DFT results

## Al2CS (R3m, #160), +2% uniaxial strain along [11-20]
PET-OMAD-S (machine-learned potential) results
energy relative to the unstrained structure: 3.376 meV per atom
axial stress under uniaxial loading (tensile positive): 3.413 GPa

## layered perovskite Ta2SrLi2O7 (I4/mmm, #139), -1.5% uniaxial strain along [001]
DFT-PBE results
directionally averaged hole effective mass (harmonic mean): 1.547 m0
energy relative to the unstrained structure: 0.909 meV per atom
axial stress under uniaxial loading (tensile positive): -1.270 GPa

## BiHgTl2F6 (Fm-3m, #225)
optB88-vdW results
electronic DOS g(E_F): 0.275 states/eV per atom

## Cd3ZnLi4As4 (P-43m, #215), at 4 GPa
DFT-PBE results
theoretical smallest direct gap: 0.302 eV

## Mg2Hg3Te5 (Imm2)
PBEsol0 results
theoretical smallest direct gap: 1.610 eV

## Ga8P2As3Sb3 (P3m1)
DFT (LDA) results
cell volume per atom: 24 Å³ per atom

## Li5InP (P4/mmm)
PET-OMat-S (machine-learned potential) results
formation energy per atom: -0.4 eV per atom

## zircon-type LuVO4 (I41/amd), +3% uniaxial strain along [001]
HSEsol results
theoretical smallest direct gap: 4.250 eV
experiment: unstrained LuVO4 (I41/amd): band gap 3.8 eV (single crystal)